DFT results

According to r2SCAN+rVV10, the ligand transfer F* + Ga(NMe2)3 → NMe2* + GaF(NMe2)2, which hands NMe2 to a top La atom (originally bonded to 9 F) on LaF$_3$ (0001) surface (surface area of 1.33 nm² per cell) has a nitrogen-lanthanum distance in the transition-state geometry, for the bond that forms of 2.46 Å, a gallium-fluorine distance in the transition-state geometry, for the bond that forms of 1.90 Å, a Ga-N separation at the saddle point (bond broken in the reaction) of 3.04 Å and a lower-bound estimate of the imaginary harmonic frequency at the transition state of 69 cm^-1.